Calculated properties

GGA-PBEsol gives a neutral Ag vacancy in AgSn2 in Fm-3m (24-atom cell) a DOS near E_F (about ±0.4 eV) of 0.520 states/eV per atom. MACE-MPA-0 (machine-learned potential) predicts that Ga3AlIn2Sb6 in Cm has a formation energy from the elements of 0.02 eV/atom. GGA-PBEsol predicts that Sn_In in 3R-copper indium oxide (1 in 7) (remark: doubtful: it includes the strain energy of another functional's geometry) has an energy of substitution of 0.45 eV. GGA-PBEsol gives the (11-20) surface of PtTe2 in P-3m1 (10.1 Å film) a specific surface energy of 0.87 J/m2. DFT-LDA predicts that Nb substituting for Mo (site 1 of 2) in MoN in P63/mmc (1 in 16) has an energy of substitution of -1.60 eV. DFT-LDA predicts that N_C in TiNbC2 in R-3m, No. 166 (1 in 14) has a DOS near E_F (about ±0.4 eV) of 0.333 states/eV per atom. HSE06@PBE gives V_S^{0} (site 2 of 2) in InGa2AlS6 in R3, No. 146 (30-atom cell) a calculated maximum gap around the Fermi energy of 1.803 eV and a calculated HOMO-LUMO energy gap ΔE_HL of 1.803 eV. GGA-PBEsol gives V_Si^{0} (site 2 of 4) in TaSi2C3 in P3m1, No. 156 (48-atom cell) a DOS near E_F (about ±0.4 eV) of 0.238 states/eV per atom. PET-OMAD-S+D3(BJ) (machine-learned potential) predicts that a sheet of WMoS2Se2 in Pm (2 layers) has a cleavage energy E_cl of 0.92 J/m2. GGA-PBE predicts that Sc8AlInN10 in P-1 has an average electron effective mass of 0.33 m_e. rigid-ion Morse (force field) gives the (010) surface plane of baddeleyite (zirconium dioxide) (5.2 Å film) a specific surface energy of 3.77 J/m2. In experiments on ZrO2 (monoclinic, P21/c), the mean surface energy is 3.4 J/m² (surface enthalpy, anhydrous surface, averaged over facets, calorimetry on nanoparticles). WC gives v_Ta^{0} (site 2 of 2) in Ta3VO8 in Cmmm, No. 65 (24-atom cell) a DOS near E_F (about ±0.4 eV) of 0.247 states/eV per atom, a spin polarization near the Fermi level of 79.65 %, a M_tot per cell of 2.991 μ_B and a largest local magnetic moment (spin contribution) of 1.249 μ_B. GGA-PBE predicts that a sheet of Pb4TeSe3 (remark: doubtful: the cell and its end members may not have kept one structure) has a mixing enthalpy ΔH_mix with respect to PbSe and PbTe in the same 2D structure of 16.66 meV per atom. r2SCAN meta-GGA gives V_Al^{0} in Cu2GaAlO4 in P-3m1, No. 164 (32-atom cell) a M_tot per cell of 3 μ_B and a largest local magnetic moment (spin contribution) of 0.214 μ_B. GGA-PBEsol predicts that Zn_Al in AlBN2 in P3m1, No. 156 (1 in 9) has a unit-cell edge length a of 2.839 Å, a c-axis lattice parameter of 4.717 Å, an avg. dopant–NN distance (4 neighbors) of 1.908 Å and a volumetric strain based on volume per atom of 0.244 %. r2SCAN meta-GGA gives Ti_Ga (site 1 of 4) in InGa4AlP6 in P3m1, No. 156 (1 in 12) a M_tot per cell of 1 μ_B and a largest local magnetic moment (spin contribution) of 0.747 μ_B. r2SCAN+D3(BJ) predicts that Y3InO6 in Pc, No. 7 has a formation energy from the elements of -3.36 eV/atom. MACE-MPA-0+D3(BJ) (machine-learned potential) gives a 2D form of In2SeS in P3m1, No. 156 (1 layer) a formation energy from the elements of -0.49 eV/atom. PBE+D3(BJ) predicts that a 2D form of SbPO4 (antimony phosphate) in P21/m, No. 11 (2 layers) (remark: doubtful) has a hole effective mass (harmonic mean over directions) of 1.563 m_e. PBE+D3 gives LiSbSe2 in P4/nmm, No. 129 a cell volume per atom of 24.2 Å³/atom. r2SCAN+D3(BJ) gives In4Se3S in Cm an average electron effective mass of 0.13 m_e. GGA-PBEsol predicts that Sn_Se^{0} in a sheet of SnSe2 (tin diselenide) (under +1.5% of biaxial strain in its plane, 36-atom cell) has a calculated maximum gap around the Fermi energy of 0.291 eV and a calculated HOMO-LUMO energy gap ΔE_HL of 0.231 eV. PBE+D3(BJ) predicts that a 2D form of TaSnSe4 in P2/m, No. 10 (1 layer) has a DOS(E_F) of 0.489 states/eV per atom. GGA-PBE predicts that the (11-20) surface plane of HgSnNP in P3m1, No. 156 (5.9 Å film) has a specific surface energy of 0.46 J/m2.